First-principles data

With rev-vdW-DF2, we obtain for rhombohedral Nb3C2 (R-3m) a net spin moment of 0.0 μ_B/atom.
Calculations on Ti5GeSi2 (I4/mcm) with r2SCAN yield a net spin moment of 0.0 μ_B/atom.
With r2SCAN, we obtain for orthorhombic Ag2GeTeS2 (Imm2) a bulk modulus K of 52 GPa.
With r2SCAN, we obtain for Tb6In2C (Fm-3m) a ΔH_f of -0.5 eV/atom.
With r2SCAN+rVV10, we obtain for hexagonal KZnBe3F9 (P-6c2) a net spin moment of 0.0 μ_B/atom.
Calculations on CuGaSeS (I212121) with Boltzmann equation in the hybrid HSE06 yield a κ_C/(κ_P + κ_C) at 300 K (phonon BTE, HSE06) of 2.10 %, a lattice thermal conductivity anisotropy ratio κ_max/κ_min at 300 K (BTE, HSE06) of 1.07, a HSE06-BTE phonon thermal conductivity at 300 K, minimised over all directions of 6.30 W m⁻¹ K⁻¹, a mean relative phonon linewidth at 300 K (BTE, HSE06) of 2.87 % and a κ_l,avg (HSE06, T = 300 K) of 6.54 W m⁻¹ K⁻¹.
With r2SCAN+rVV10, we obtain for Ga4Se3S (P21/m) a ρ_calc of 4.76 g/cc, a formation energy with respect to competing phases of 6 meV per atom and a cohesive energy of the solid of 3.61 eV/atom.
With r2SCAN, we obtain for orthorhombic MnFe5 (Cmmm) a ΔH_f of 0.1 eV/atom.
With r2SCAN, we obtain for hexagonal LaMg4Cu (P-62m) a shear elastic modulus of 19 GPa and a tensile modulus of 51 GPa.
Calculations on monoclinic zinc molybdenum oxide with rev-vdW-DF2 yield a ρ_calc of 5.65 g/cc and a formation energy with respect to competing phases of -38 meV per atom. Experiment gives ZnMoO4 (P-1) a density of 4.34 g/cm³.
With r2SCAN, we obtain for Mg5Tl3 (Cmmm) a cell volume per atom of 23 Å³ per atom.
Calculations on trigonal TiVInC (P-3m1) with r2SCAN yield a cell volume per atom of 14 Å³ per atom.
Calculations on monoclinic BiScO4 (P2/c) with r2SCAN yield an electronic dielectric constant of 5.42, a frequency of the lowest Γ-point optical mode of 117 1/cm, a highest phonon frequency at Γ with the non-analytical term correction of 689 1/cm and a mean wavenumber of the polar vibrational modes of 256 1/cm.
With isotropic Eliashberg theory in PBEsol, we obtain for monoclinic La7Rh5 (C2/m) a T_c (isotropic Migdal–Eliashberg) of 0.5 K.
Calculations on hexagonal SrZnGe (P-6m2) with r2SCAN yield a ΔH_f of -0.6 eV/atom.
With HSE06, we obtain for orthorhombic CaV2O5 (Pmmn) (remark: without scattering by spins) an aa component of the lattice thermal conductivity tensor at 300 K (phonon Boltzmann equation, DFT-HSE06) of 7.01 W m⁻¹ K⁻¹, a HSE06-BTE κ_l ∥ b at 300 K of 5.86 W m⁻¹ K⁻¹, a lattice thermal conductivity along the c axis at 300 K (BTE, HSE06) of 3.61 W m⁻¹ K⁻¹, a direction-averaged LTC in the isotopically pure limit at 300 K (phonon BTE at the HSE06 level) of 5.52 W m⁻¹ K⁻¹ and a BTE-calculated κ_latt in the direction of easiest heat flow at 300 K (DFT-HSE06) of 7.01 W m⁻¹ K⁻¹.